Calculated properties

[optB88-vdW//r2SCAN+rVV10] dimerized Si(100)-(2×1) surface saturated with one H atom per dimer atom, reaction Si-H* + SiH2I2 → Si-I* + SiH3I, supercell area of 1.18 nm² (remark: r2SCAN+rVV10 missed its lab check on barriers): transition-state energy relative to the adsorbed state = 1.34 eV, ETS − E(separated reactants) = 0.84 eV
[optB88-vdW//r2SCAN+rVV10] clean (0001) facet of Ru, reaction C6H13S* → C6H12 + SH* at a full inhibitor layer of hexanethiol (bound by HexSH → C6H13S* + ½ H2; 5.7 per nm²), supercell area of 1.57 nm² (remark: r2SCAN+rVV10 missed its lab check on layers' densities and losses; a lower path may exist): ΔE‡ = 1.65 eV
[ωB97M-V//r2SCAN+rVV10] hydrogen-passivated (2×1) reconstruction of the germanium (001) surface, outside the reaction site, reaction SiH2* → Si* + H2(g) (elimination from an adsorbed fragment; the group's H leaves with one of its own H atoms) bridging neighbouring atoms of two dimers in one row (Ge and Ge), surface supercell of 2.56 nm² (remark: not checked against measurements): E_act = 2.10 eV, reverse barrier height with respect to the products in their adsorbed state = 0.75 eV
[ωB97M-V//r2SCAN+rVV10] hydroxylated low-quartz SiO2(0001) with 9.7 geminal Si-OH per nm², etch step (*O)2Si(OH)2 + HF(g) + HF(g) → (*O)2SiF(OH) + HF(g) + H2O(g) (HF replacing OH, with a second HF as the proton's relay), cell area 1.44 nm² (remark: r2SCAN+rVV10 missed its lab check on barriers): intrinsic barrier from the adsorbed state = 0.73 eV, transition-state energy vs. reactants at infinite separation = -0.10 eV, energy barrier of the back reaction from the adsorbed products = 1.05 eV, maximum energy climb along the path through desorption, from any state to a later one = 1.06 eV